Computed values

PET-MAD-S 1.6 (machine-learned potential) gives NbRu2Pt (space group P4/mmm) an atomic volume of 15 A^3/atom.
GGA-PBEsol predicts that Cs3RbAu2P2 (space group Pm) (+1.5% biaxial strain in the (001) plane) has an energy difference ΔE with respect to the unstrained lattice of 0.666 meV/atom and a mean in-plane stress (negative in compression) of 0.214 GPa.
HSE predicts that CdZn3S3Se (space group R3m) has a computed energy band gap of 2.3 eV.
HSE predicts that AsCsKNa (space group #164) has a ρ_calc of 2.972 g/cm^3, a ⟨d_NN⟩ of 3.347 Å, an a-axis length of 5.358 Å and an average distance from the As site to its 3 nearest neighbors of 3.095 Å.
PET-OMat-S (machine-learned potential) gives Ag₃As₂AuBa₄P₂ (space group #44) a polycrystalline shear wave velocity of 2.110 km/s and a Debye temperature from elastic wave velocities of 231.0 K.
PET-OMAD-S+D3(BJ) (machine-learned potential) gives 2H-CuO₂Y an atomic volume of 15 A^3/atom.
PET-MAD-S 1.6 (machine-learned potential) predicts that MoAs₂ (molybdenum diarsenide) (space group #12) has a lowest Γ-point phonon frequency excluding acoustic modes (imaginary reported as negative) of 139.8 cm-1.
mBJ predicts that As₂H₂K₃RbZn₂ (space group #6) has a computed energy band gap of 2.8 eV.
GGA-PBEsol gives ZrAuCuZn (space group F-43m) an E_form of -0.4 eV atom⁻¹.
r²SCAN predicts that Al₄As₂PSb (space group #160) (under 6 GPa) has an atomic volume of 22 A^3/atom.
GGA-PBEsol predicts that CGe₄Sn (space group #119) (under 3 GPa) (remark: without LO-TO splitting) has a highest phonon wavenumber at q = 0 (without LO–TO splitting) of 479 cm-1.
HSE gives Al₃CuY₃Zn₂ (space group #189) an electronic DOS in a window of about ±0.2 eV centered on the Fermi energy of 0.389 states/eV per atom.